DFT results

SiF<sub>3</sub>CH<sub>3</sub>* dissociation into CH<sub>3</sub>* and SiF<sub>3</sub>* on Mo(110) by harmonic transition-state theory on RPBE//rev-vdW-DF2 (remark: the saddle is mainly another motion than the bond's breaking; the reactant is unbound in this method, so this means little) -> log10 of the forward rate coefficient in s⁻¹ at 200 °C 2.0, log10 of the forward rate coefficient in s⁻¹ at 300 °C 3.5, log10 of the forward rate coefficient in s⁻¹ at 400 °C 4.6
step with initial state CH* and final state C* + H* on Rh (111) by harmonic transition-state theory on RPBE//rev-vdW-DF2 -> log10 of the forward rate coefficient in s⁻¹ at 200 °C 2.7, log10 of the forward rate coefficient in s⁻¹ at 300 °C 4.5, log10 of the forward rate coefficient in s⁻¹ at 400 °C 5.9, log₁₀(k_−1/s⁻¹), reverse step, per site with θ = 1 for each reacting adsorbate, T = 300 °C 7.0
scission of surface-bound Si(CH₃)₂ into surface-bound SiCH₃ and CH₃ on Ru(0001) by harmonic transition-state theory on RPBE//rev-vdW-DF2 -> log10 of the forward rate coefficient in s⁻¹ at 200 °C 10.2, log10 of the forward rate coefficient in s⁻¹ at 300 °C 10.7, log10 of the forward rate coefficient in s⁻¹ at 400 °C 11.0, log₁₀(k_−1/s⁻¹), reverse step, per site with θ = 1 for each reacting adsorbate, T = 300 °C 6.5
reaction Ru(cyclo[C(CHCH3)CHCHCHCH])* → Ru* + cyclo[C(CHCH3)CHCHCHCH]* on Ru/Si-terminated CsCl-type RuSi(110) by harmonic transition-state theory on rev-vdW-DF2 (remark: this method missed its lab check on barriers) -> log10 of the forward rate coefficient in s⁻¹ at 200 °C -7.8, log10 of the forward rate coefficient in s⁻¹ at 300 °C -4.1, log10 of the forward rate coefficient in s⁻¹ at 400 °C -1.5, log₁₀(k_−1/s⁻¹), reverse step, per site with θ = 1 for each reacting adsorbate, T = 300 °C 7.3
surface reaction Al(N(CH<sub>3</sub>)<sub>2</sub>)3(ads) + TiCl<sub>4</sub>(ads) → Al(N(CH<sub>3</sub>)<sub>2</sub>)3Cl(ads) + TiCl<sub>3</sub>(ads) on Al-terminated γ-TiAl(110) by harmonic transition-state theory on RPBE//rev-vdW-DF2 -> log10(k<sub>f</sub>/s⁻¹) at 200 °C, per site at unit coverages 1.5, log10(k<sub>f</sub>/s⁻¹) at 300 °C, per site at unit coverages 3.6, log10(k<sub>f</sub>/s⁻¹) at 400 °C, per site at unit coverages 5.0
reaction C2* → 2 C* on Ni/Si-terminated NiSi(010) (axes b < a < c) by harmonic transition-state theory on rev-vdW-DF2 (remark: this method missed its lab check on barriers; the surface itself rearranges) -> log10 of the forward rate coefficient in s⁻¹ at 200 °C -1.0, log10 of the forward rate coefficient in s⁻¹ at 300 °C 1.4, log10 of the forward rate coefficient in s⁻¹ at 400 °C 3.1, log₁₀(k_−1/s⁻¹), reverse step, per site with θ = 1 for each reacting adsorbate, T = 300 °C 1.1
reaction Si3H8* + Cl* → SiH3SiH2SiH2* + HCl* on Mo/Si-terminated tetragonal MoSi2(110) by harmonic transition-state theory on rev-vdW-DF2 (remark: this method missed its lab check on barriers; an adsorbate has partly split) -> log10(k<sub>f</sub>/s⁻¹) at 200 °C, per site at unit coverages 2.0, log10(k<sub>f</sub>/s⁻¹) at 300 °C, per site at unit coverages 4.0, log10(k<sub>f</sub>/s⁻¹) at 400 °C, per site at unit coverages 5.3
reaction Co(EtCp)* + H* → Co* + EtCpH* on Co(0001), EtCpH: 1-ethylcyclopentadiene by harmonic transition-state theory on rev-vdW-DF2 (remark: this method missed its lab check on barriers; only an estimate, as no saddle converged) -> log10(k<sub>f</sub>/s⁻¹) at 200 °C, per site at unit coverages -9.2, log10(k<sub>f</sub>/s⁻¹) at 300 °C, per site at unit coverages -5.5, log10(k<sub>f</sub>/s⁻¹) at 400 °C, per site at unit coverages -2.8, log₁₀(k_−1/s⁻¹), reverse step, per site with θ = 1 for each reacting adsorbate, T = 300 °C 2.6
the reaction AlH(CH3)2* → AlH(CH3)* + CH3* on Al/Rh-terminated RhAl(110) by harmonic transition-state theory on rev-vdW-DF2 (remark: this method missed its lab check on barriers; a bond is so stretched that an adsorbate may be little more than its pieces; only an estimate, as no saddle converged) -> log10 of the forward rate coefficient in s⁻¹ at 200 °C 9.4, log10 of the forward rate coefficient in s⁻¹ at 300 °C 9.8, log10 of the forward rate coefficient in s⁻¹ at 400 °C 10.1, log₁₀(k_−1/s⁻¹), reverse step, per site with θ = 1 for each reacting adsorbate, T = 300 °C 8.6
reaction 2 NH* → NH2* + N* on N-terminated ε-TaN(10-11) by harmonic transition-state theory on RPBE//rev-vdW-DF2 (remark: a much lower path may exist) -> log10(k<sub>f</sub>/s⁻¹) at 200 °C, per site at unit coverages -10.1, log10(k<sub>f</sub>/s⁻¹) at 300 °C, per site at unit coverages -6.2, log10(k<sub>f</sub>/s⁻¹) at 400 °C, per site at unit coverages -3.4, log₁₀(k_−1/s⁻¹), reverse step, per site with θ = 1 for each reacting adsorbate, T = 300 °C -1.0
the reaction TiH(N(CH3)2)2Cl* → Ti(N(CH3)2)2Cl* + H* on Al-terminated Al3Ti(110) by harmonic transition-state theory on optB88-vdW//rev-vdW-DF2 (remark: the same calculation in rev-vdW-DF2 missed its lab check on barriers) -> log10 of the forward rate coefficient in s⁻¹ at 200 °C 5.8, log10 of the forward rate coefficient in s⁻¹ at 300 °C 7.2, log10 of the forward rate coefficient in s⁻¹ at 400 °C 8.2, log₁₀(k_−1/s⁻¹), reverse step, per site with θ = 1 for each reacting adsorbate, T = 300 °C 8.4
the reaction CH3C(C)NCCHN* → CH3C(C)NC* + HCN* on Al/Co-terminated CoAl(110) by harmonic transition-state theory on RPBE//rev-vdW-DF2 -> log10 of the forward rate coefficient in s⁻¹ at 200 °C 2.0, log10 of the forward rate coefficient in s⁻¹ at 300 °C 4.1, log10 of the forward rate coefficient in s⁻¹ at 400 °C 5.5